DFT results

- LiV3O4 (P-1, triclinic): r²SCAN volumetric mass density 5.02 g cm⁻³, crystal binding energy relative to isolated atoms 5.78 eV/atom
- CaAgP (Pnma, orthorhombic): HSE calculated bandgap 0.88 eV
- CuAuTe2 (Pmm2): r²SCAN formation energy 0.01 eV/atom
- MnCuGa (P63/mmc, hexagonal): r²SCAN largest atom-resolved magnetic moment 3.85 μB, magnetization 0.00 T, absolute value of the spin polarization at E_F 0.0 %, energy by which FM order is favored over the best competing order -34 meV per magnetic atom
- Ti3FeB5 (Amm2, orthorhombic): r²SCAN (remark: the magnetic order is undecided) largest atom-resolved magnetic moment 2.22 μB, magnetization 0.18 T, absolute value of the spin polarization at E_F 25 %, energy by which FM order is favored over the best competing order 0.0 meV per magnetic atom
- Ra2BiPaO6 (R-3): HSE calculated bandgap 4.09 eV
- CaTiTeO6 (Pc, monoclinic): r²SCAN volumetric mass density 4.77 g cm⁻³, E_compound − E_competing phases 105 meV atom⁻¹, crystal binding energy relative to isolated atoms 5.24 eV/atom
- KYTe2 (R-3m, rhombohedral): HSE formation energy -1.62 eV/atom
- BaMgPt (P4/nmm): GGA-PBE magnetic moment 0.00 Bohr magnetons per atom
- CsRbTlCl3 (I4/mmm, tetragonal): r²SCAN formation energy -1.86 eV/atom
- Sc2Zr3Os4Cl2 (P-4m2): GGA-PBE volumetric mass density 8.87 g cm⁻³, E_compound − E_competing phases 104 meV atom⁻¹, crystal binding energy relative to isolated atoms 6.57 eV/atom, density of states at the Fermi level 0.42 per eV per atom
- Cs2MoO2F4 (I4/mmm): r2SCAN+rVV10 V/N 20.2 Å3/atom